According to HSE, MgAs2P2 (P21/c) has a mass density of 3.632 g/cm3, a mean nearest-neighbor separation of 2.356 Å, a cell length a of 5.297 Å, a unit-cell edge length b of 5.281 Å, a lattice parameter c of 7.797 Å and a β angle of the conventional unit cell of 98.22 deg. In experiments on LaNbO4 (monoclinic, C2/c), the density is 5.906 g/cm³ (powder, X-ray density, XRD unit cell). According to r²SCAN, LaNbO$_{4}$ (Cmc2$_{1}$) has a mass density of 5.984 g/cm3, a mean nearest-neighbor separation of 2.016 Å, a cell length a of 3.947 Å, a unit-cell edge length b of 14.64 Å, a lattice parameter c of 5.683 Å and an average bond length from Nb to its 6 closest atoms of 1.995 Å. According to GGA-PBEsol, AgO$_{2}$Pd (Pmmm) has a mass density of 7.638 g/cm3, a mean nearest-neighbor separation of 2.036 Å, a cell length a of 2.988 Å, a unit-cell edge length b of 3.335 Å, a lattice parameter c of 5.374 Å and an average Pd-site bond length (4 nearest neighbors) of 1.996 Å. At the GGA-PBEsol level, AsCa$_{2}$SiZn$_{2}$ (P$\bar{6}$m2) shows a mass density of 4.186 g/cm3, a mean nearest-neighbor separation of 2.635 Å, a cell length a of 4.148 Å, a lattice parameter c of 8.358 Å and an average As-site bond length (3 nearest neighbors) of 2.395 Å. At the r²SCAN level, Ag$_{4}$In$_{3}$Sn (P$\bar{6}$m2) shows a mass density of 8.642 g/cm3, a mean nearest-neighbor separation of 2.940 Å, a cell length a of 3.216 Å, a lattice parameter c of 19.19 Å and an average Sn-site bond length (12 nearest neighbors) of 3.114 Å. According to r²SCAN, AlAs$_{3}$GaIn$_{2}$N (Pmm2) has a mass density of 5.336 g/cm3, a mean nearest-neighbor separation of 2.307 Å, a cell length a of 3.929 Å, a unit-cell edge length b of 8.065 Å, a lattice parameter c of 5.549 Å and an average N-site bond length (4 nearest neighbors) of 2.189 Å. According to r²SCAN, Al$_{3}$PtRh$_{2}$ (P4/mmm) has a mass density of 9.795 g/cm3, a mean nearest-neighbor separation of 2.594 Å, a cell length a of 3.054 Å, a lattice parameter c of 8.759 Å and an average Pt-site bond length (8 nearest neighbors) of 2.631 Å. According to r²SCAN, AlScYZn (F$\bar{4}$3m) has a mass density of 4.466 g/cm3, a mean nearest-neighbor separation of 3.012 Å, a cell length a of 6.955 Å and an average Zn-site bond length (8 nearest neighbors) of 3.012 Å.